DFT results

Q: What does DFT (LDA) give for TiVCo2Si2 [P21/m] (remark: doubtful: the average over energy may be far from the value at the Fermi level itself, and can even change the other way)?
A: The mean density of states in a window of roughly ±0.4 eV centred on E_F is 0.747 states/eV per atom.

Task: estimate the DFT-PBEsol result for the hafnium niobium nitride HfNb2N3 [P4/mmm].
Answer: mean density of states in a window of roughly ±0.4 eV centred on E_F 0.435 states/eV per atom